DFT results

Within PBEsol on HSE06 geometries, N on C's site next to S on C's site in C (Fd-3m) (charge +2, spin 1/2, about C3v symmetry, nucleus: C with 3 C at 1.52 to 1.53 Å and 1 S at 1.68 Å, 2.95 Å from the atom with the most spin, mean of 3 alike) is found to have an A$_{iso}$(¹³C) of -4.26 MHz, an anisotropic ¹³C HFC A$_{aniso}$ (A∥ = A$_{iso}$ + 2A_aniso) of 1.57 MHz and an integrated spin magnetization in the atom's Voronoi volume of 0.012 electrons. Within PBEsol on HSE06 geometries, scandium at the silicon position adjacent to vanadium at the silicon position in 4H-silicon carbide (P6$_3$mc) (4H polytype, charge -1, spin 1/2, on the quasi-cubic site of Si and the quasi-cubic site of Si, about C1 symmetry, nucleus: C with 2 Si at 1.82 to 1.83 Å, 1 V at 1.88 Å and 1 Sc at 2.12 Å, 1.88 Å from the atom with the most spin) is found to have an A$_{iso}$(¹³C) of -19.0 MHz, an anisotropic ¹³C HFC A$_{aniso}$ (A∥ = A$_{iso}$ + 2A_aniso) of -3.55 MHz and an integrated spin magnetization in the atom's Voronoi volume of -0.017 electrons.